Computed values

Q: What does CCSD(T)//ωB97X-D3(BJ) give for the gas-phase ion-pair formation e⁻ + Bi(SiH3) → Bi⁺ + SiH3⁻ + e⁻ (remark: not checked against measurements; an atom's spin-orbit lowering may be too small)?
A: The thermodynamic threshold energy at 0 K is 7.77 eV.

Q: What does r²SCAN-D4//ωB97X-D3(BJ) give for the gas-phase dissociative ionization e⁻ + GeMe2 → GeMe + CH3⁺ + 2 e⁻ (remark: not checked against measurements; a structure keeps a stray imaginary mode)?
A: The thermodynamic threshold energy at 0 K is 12.68 eV.

Q: What does CCSD(T)//ωB97X-D3(BJ) give for the Zn(SiH3)⁺ + SiH3 + 2e⁻ channel in electron ionization of gas-phase Zn(SiH3)2 (remark: not checked against measurements)?
A: The thermodynamic threshold energy at 0 K is 9.72 eV.

Q: What does r²SCAN-D4//ωB97X-D3(BJ) give for the reaction ZnHBr(g) + e⁻ → ZnH⁻(g) + Br(g) (remark: not checked against measurements)?
A: The thermodynamic threshold energy at 0 K is 3.33 eV.

Task: estimate the CCSD(T)//ωB97X-D3(BJ) result for the gas-phase ion-pair formation e⁻ + GaH(NEtMe) → GaH⁻ + NEtMe⁺ (rearranged) + e⁻ (remark: not checked against measurements).
Answer: thermodynamic threshold energy at 0 K 6.77 eV

Q: What does r²SCAN-D4//ωB97X-D3(BJ) give for the gas-phase dissociative electron attachment e⁻ + SnF4(NHMe2) → SnF3(NHMe2) + F⁻ (remark: not checked against measurements)?
A: The thermodynamic threshold energy at 0 K is 1.48 eV.

Task: estimate the CCSD(T)//ωB97X-D3(BJ) result for dissociative ionization of gas-phase GeF2(NH2) by electron impact to give GeF(NH2)⁺ + F + 2e⁻ (remark: not checked against measurements).
Answer: thermodynamic threshold energy at 0 K 12.85 eV

Q: What does PBE0-D3(BJ)//ωB97X-D3(BJ) give for the gas-phase ion-pair formation e⁻ + MoO(acac)2 → MoO(acac)⁺ + acac⁻ + e⁻ (acac: acetylacetonato) (remark: not checked against measurements)?
A: The thermodynamic threshold energy at 0 K is 7.91 eV.

Q: What does CCSD(T)//ωB97X-D3(BJ) give for dissociative ionization of gas-phase SFCl by electron impact to give SCl⁺ + F + 2e⁻ (remark: not checked against measurements)?
A: The thermodynamic threshold energy at 0 K is 13.07 eV.

Task: estimate the PBE0-D3(BJ)//ωB97X-D3(BJ) result for the gas-phase dissociative electron attachment e⁻ + LaMe → La⁻ + CH3 (remark: not checked against measurements; an atom's spin-orbit lowering may be too small).
Answer: thermodynamic threshold energy at 0 K 2.21 eV

Q: What does B2GP-PLYP-D3(BJ)//ωB97X-D3(BJ) give for dissociative ionization of gas-phase BCl3(OH2) by electron impact to give BCl2(OH2)⁺ + Cl + 2e⁻ (remark: not checked against measurements)?
A: The thermodynamic threshold energy at 0 K is 10.52 eV.

Task: estimate the PBE0-D3(BJ)//ωB97X-D3(BJ) result for the gas-phase ion-pair formation e⁻ + IrCp(CO)(CNMe) → IrCp(CNMe)⁻ + CO⁺ + e⁻ (CNMe: methyl isocyanide) (remark: not checked against measurements).
Answer: thermodynamic threshold energy at 0 K 15.77 eV

Q: What does r²SCAN-D4//ωB97X-D3(BJ) give for the gas-phase ion-pair formation e⁻ + CF3CF2CHF2 → CF3CF2CHF⁺ + F⁻ + e⁻ (parent molecule: 1,1,1,2,2,3,3-heptafluoropropane) (remark: not checked against measurements)?
A: The thermodynamic threshold energy at 0 K is 11.17 eV.

Task: estimate the B2GP-PLYP-D3(BJ)//ωB97X-D3(BJ) result for the gas-phase dissociative electron attachment e⁻ + MgEtCl → MgCl + C2H5⁻ (remark: not checked against measurements).
Answer: thermodynamic threshold energy at 0 K 2.67 eV

Task: estimate the r²SCAN-D4//ωB97X-D3(BJ) result for the gas-phase reaction e + ZrI2 → ZrI + I⁺ + 2e (remark: not checked against measurements; includes a large, rough spin-orbit shift; a ground state's spin is unsure).
Answer: thermodynamic threshold energy at 0 K 14.19 eV

Task: estimate the PBE0-D3(BJ)//ωB97X-D3(BJ) result for ion-pair production in the gas phase (e + TeO2F2 → TeOF2⁺ + O⁻ + e) (remark: not checked against measurements).
Answer: thermodynamic threshold energy at 0 K 11.33 eV